Calculated properties

Crystal; Symmetry; Case; Method; Result
cesium chromate (Cs2CrO4); Pnma; neutral oxygen vacancy (V_O); r2SCAN+U; total magnetic moment difference (cell with one vacancy minus perfect cell) 0.00 μ_B
BiMgSbO6; P-421m; -; r2SCAN+rVV10; E_form -1.73 eV atom⁻¹
YWN3; Pnma; -; HSE06; "calculated minimum direct band gap 3.20 eV; calculated band-gap energy (incl. SOC) 3.09 eV"
HfK2LuNO3; Pnma; -; r2SCAN+rVV10; E_form -2.64 eV atom⁻¹